{"formula": "ordered PbS0.2Te0.8(010) surface", "sg": "C2/m", "case": "t_film = 4.5 Å", "xc": "HSE", "mean distance to the nearest neighbour [Å]": 2.930, "distance between the film's outermost nuclei [Å]": 2.560, "shortest distance between two atoms [Å]": 2.699}
{"formula": "In2Te3(0001) surface", "sg": "R-3c", "case": "t_film = 10.0 Å", "xc": "HSE", "remark": "doubtful: it includes the strain energy of another functional's geometry", "surface energy [J/m²]": 0.00}
{"formula": "Al2CdS3Se", "sg": "P1", "case": "P-for-Se substitution (PSe), on 1 of 5 sublattice sites", "xc": "r2SCANh", "calculated widest gap near the Fermi level [eV]": 2.270, "calculated gap between filled and empty levels [eV]": 2.270, "net spin moment of the cell [μB]": 1, "largest spin moment on one atom [μB]": 0.488}
{"formula": "Pd2ZrO6", "sg": "P-31m", "xc": "GGA-PBEsol", "hole mass (harmonic mean over directions) [m_e]": 1.374, "shear modulus (Hill average) [GPa]": 88.16, "Young's modulus (Hill average) [GPa]": 232.5, "elastic constant C11 [GPa]": 348.2, "elastic constant C12 [GPa]": 175.8}
{"formula": "ordered GaP0.125As0.5Sb0.375", "sg": "Cm", "case": "neutral Sb on the Ga site (SbGa) (site 5 of 8), periodic cell with 32 atoms", "xc": "DFT-LDA", "net spin moment of the cell [μB]": 0.000, "largest spin moment on one atom [μB]": 0.000}
{"formula": "La2MnPt4Si3", "sg": "P-4m2", "case": "Fe substituting for Mn, 1 in 4", "xc": "BEEF-vdW", "remark": "not the ground state; doubtful: it includes the strain energy of another functional's geometry", "substitution energy [eV]": 0.17}
{"formula": "GaAl3P3As", "case": "(11-20) film, about 10 Å thick (on the ordered crystal's own axes)", "xc": "DFT-LDA", "electron affinity [eV]": 4.12}
{"formula": "orthorhombic ZnSiN2", "case": "Sn-for-Zn substitution (SnZn), on 1 of 8 sublattice sites", "xc": "HSE", "calculated widest gap near the Fermi level [eV]": 2.254, "calculated gap between filled and empty levels [eV]": 2.179}
{"formula": "CdZr(100) surface", "sg": "P4/nmm", "case": "t_film = 9.2 Å", "xc": "r²SCAN", "density of states within about 0.2 eV of the Fermi level [states/eV per atom]": 0.941}
{"formula": "DyTiGe", "case": "(001) film, about 8 Å thick, with Lu for the outermost Dy", "xc": "HSEsol", "work function [eV]": 3.14}
{"formula": "TiFeCoSn", "sg": "F-43m", "case": "(110) surface, 4.2 Å film", "xc": "r²SCAN", "remark": "doubtful", "surface energy [J/m²]": 1.61}
{"formula": "Sn3AuPt4Ca2", "sg": "C222", "case": "Cd-for-Sn substitution (CdSn) (5-fold site), on 1 of 9 sublattice sites", "xc": "r2SCAN+SOC", "density of states within about 0.4 eV of the Fermi level [states/eV per atom]": 0.399}
{"formula": "HgKC3N3S3", "sg": "P21/m", "case": "Si-for-N substitution (SiN) (site 3 of 3), 16.7% Si substitution", "xc": "r²SCAN", "lattice constant a [Å]": 12.17, "lattice constant b [Å]": 3.878, "lattice constant c [Å]": 11.47, "mean distance from the doped site to its nearest neighbour [Å]": 1.702, "change in volume per atom [%]": 7.629}
{"formula": "orthorhombic BeSiN2", "sg": "Pna21", "case": "(010) surface, 14.4 Å film", "xc": "r²SCAN", "calculated band gap [eV]": 3.89}
{"formula": "H4Hg2N2BrCl", "sg": "Pmm2", "xc": "HSE06+D3", "density [g/cm³]": 5.739, "mean distance to the nearest neighbour [Å]": 1.509, "lattice constant a [Å]": 4.467, "lattice constant b [Å]": 6.822, "lattice constant c [Å]": 5.208, "mean distance from Br to its 2 nearest neighbours [Å]": 2.385}
{"formula": "Mo4NbTa2Ti(11-20) surface", "sg": "R-3m", "case": "t_film = 11.3 Å", "xc": "MACE-MPA-0 (machine-learned potential)", "surface energy [J/m²]": 2.57}
{"formula": "hexagonal close-packed Y", "case": "substitutional Sc dopant (ScY), on 1 of 36 sublattice sites", "xc": "r²SCAN", "density of states within about 0.4 eV of the Fermi level [states/eV per atom]": 1.620}
{"formula": "GaSb", "case": "Mn-for-Ga substitution (MnGa), on 1 of 16 sublattice sites", "xc": "r2SCAN+rVV10", "largest spin moment on one atom [μB]": 4.197}
{"formula": "Bi2AuSr", "sg": "P4/nmm", "xc": "MACE-MPA-0 (machine-learned potential)", "volume [Å³ per atom]": 29.8}
{"formula": "BGO (Bi4Ge3O12)", "xc": "HSE", "remark": "doubtful: it includes the strain energy of another functional's geometry", "formation energy [eV per atom]": -1.53}
{"formula": "V5Si", "sg": "Cmmm", "xc": "MACE-MPA-0 (machine-learned potential)", "volume [Å³ per atom]": 12.9}
{"formula": "NbW3Se8", "sg": "Imm2", "case": "Sb substituting for W (site 1 of 2), 1 in 6", "xc": "r²SCAN", "remark": "doubtful: it includes the strain energy of another functional's geometry", "substitution energy [eV]": 3.51}
{"formula": "Nb3TiZr2N6", "sg": "P3m1", "case": "neutral N vacancy (VN) (site 1 of 6), 48 atoms per supercell, pure elements as reference", "xc": "HSE", "remark": "doubtful: it includes the strain energy of another functional's geometry", "formation energy [eV]": 3.19}
{"formula": "V2NbB6", "sg": "R-3m", "xc": "DFT-LDA", "remark": "doubtful: it includes the strain energy of another functional's geometry", "formation energy [eV per atom]": -0.74}